Calculated properties

cubic boron nitride, C–C complex (C_B–C_B), charge -1, spin 1/2, about C1 symmetry, nucleus: B with 4 N at 1.49 to 1.59 Å, 2.81 Å from the atom with the most spin
functional: HSE06
remark: this charge is never the stable one
¹¹B quadrupolar coupling constant C_Q: -0.85 MHz
η_EFG: 0.34
site spin magnetisation (Voronoi-cell integration): 0.004 electrons
local s-channel spin population (PAW-sphere projection): -0.002 electrons
atomic p spin population ρ_p (PAW sphere): -0.003 electrons